{"compound": "decomposition of SiHCl₃* to SiHCl₂* + Cl* over silicon-terminated tetragonal MoSi₂(112) with preadsorbed bromine (6.5 atoms/nm²)", "system": "1.24 nm² surface supercell", "method": "optB88-vdW//rev-vdW-DF2", "remark": "the same calculation in rev-vdW-DF2 missed its lab check on clean surfaces' barriers; the surface itself rearranges; the layer rearranges into a higher form than its reference, and a lower one may exist; the layer has a lower arrangement that the search missed; the barrier may be too high, as the path starts above the reactants' lowest state; counts from the reactant's rearranged layer; the top may be too high, as its layer is in a higher form than the reactant's", "E_TS − E(separately adsorbed products) [eV]": 2.05}
{"compound": "H loss from adsorbed Si₂H₆ to give SiH₃SiH₂* and H* on the Co/Si termination of CoSi(100) after preadsorption of 8.5 Cl atoms nm⁻²", "system": "1.17 nm² surface supercell", "method": "r²SCAN+rVV10//rev-vdW-DF2", "remark": "the same calculation in rev-vdW-DF2 missed its lab check on clean surfaces' barriers; the surface itself rearranges; the layer rearranges into a higher form than its reference, and a lower one may exist; the slab's lower magnetic state isn't used", "E_TS − E(separately adsorbed products) [eV]": 0.68}
{"compound": "decomposition of *HCOOH to *HCO and *OH on CO-modified Mo(110) (CO coverage 7.1 nm⁻²)", "system": "1.12 nm² surface supercell", "method": "optB88-vdW//rev-vdW-DF2", "remark": "the same calculation in rev-vdW-DF2 missed its lab check on clean surfaces' barriers; the layer rearranges into a higher form than its reference, and a lower one may exist", "E_TS − E(separately adsorbed products) [eV]": 1.59}
{"compound": "dissociation of adsorbed SiH₃Cl into SiH₃* and Cl* on Si-terminated NiSi₂(111) bearing 1.7 PF₃ per nm²", "system": "1.15 nm² surface supercell", "method": "optB88-vdW//rev-vdW-DF2", "remark": "the same calculation in rev-vdW-DF2 missed its lab check on clean surfaces' barriers; an adsorbed state may be short-lived; only an estimate, as no saddle converged", "E_TS − E(separately adsorbed products) [eV]": 1.54}
{"compound": "the reaction SiH3CH3* → SiH2CH3* + H* on Si-terminated C54-TiSi2(111) precovered with 3.7 N(CH3)2 per nm²", "system": "1.36 nm² cell", "method": "RPBE//rev-vdW-DF2", "remark": "the barrier may be too high, as the path starts above the reactants' lowest state; the layer rearranges into a higher form than its reference, and a lower one may exist", "E_TS − E(separately adsorbed products) [eV]": 0.66, "E_TS − E(gas-phase reactant) [eV]": 1.37}
{"compound": "SiH₂I₂* → SiHI₂* + H* on Cl-precovered, Si-terminated Mo₃Si(110) (8.9 Cl/nm²)", "system": "1.35 nm² surface supercell", "method": "optB88-vdW//rev-vdW-DF2", "remark": "the same calculation in rev-vdW-DF2 missed its lab check on clean surfaces' barriers; the surface itself rearranges; the barrier may be too high, as the path starts above the reactants' lowest state; the layer rearranges into a higher form than its reference, and a lower one may exist", "E_TS − E(separately adsorbed products) [eV]": 1.83}
{"compound": "the reaction Si3H8* → SiH3SiHSiH3* + H* on Si-terminated CoSi2(111) precovered with 2.7 Me-amd per nm²", "system": "1.49 nm² cell, Me-amd: N,N'-dimethylacetamidinate", "method": "RPBE//rev-vdW-DF2", "remark": "the layer rearranges into a lower form than its reference; the layer has a lower arrangement that the search missed; the surface itself rearranges; the layer rearranges into a higher form than its reference, and a lower one may exist", "E_TS − E(separately adsorbed products) [eV]": 0.23}
{"compound": "dissociation of adsorbed HCOOH into adsorbed CHOH and O on PF₃-precovered Rh(111) (3.0 PF₃ per nm²)", "system": "1.01 nm² surface supercell", "method": "rev-vdW-DF2", "remark": "this method missed its lab check on clean surfaces' barriers; an adsorbed state may be short-lived; the barrier may be too high, as the path starts above the reactants' lowest state", "E_TS − E(separately adsorbed products) [eV]": 0.78}
{"compound": "SiH₃Cl* scission to SiH₃* + Cl* over Ni-terminated δ-phase Ni₂Si (100) (lattice axes b < a < c) carrying 2.9 preadsorbed PF₃ per nm²", "system": "1.05 nm² surface supercell", "method": "RPBE//rev-vdW-DF2", "remark": "the layer rearranges into a higher form than its reference, and a lower one may exist; the barrier may be too high, as the path starts above the reactants' lowest state", "E_TS − E(separately adsorbed products) [eV]": 1.04}
{"compound": "decomposition of surface-bound SiH₂I₂ to surface-bound SiH₂I and I on Si-terminated TaSi₂(101̄2) bearing an I precoverage of 6.5 per nm²", "system": "1.53 nm² surface supercell", "method": "r²SCAN+rVV10//rev-vdW-DF2", "remark": "the same calculation in rev-vdW-DF2 missed its lab check on clean surfaces' barriers; the surface itself rearranges; the layer rearranges into a higher form than its reference, and a lower one may exist; the barrier may be far too high, as the path may not begin at the reactant's lowest pose; the search may have missed a lower arrangement of the layer", "E_TS − E(separately adsorbed products) [eV]": 1.03}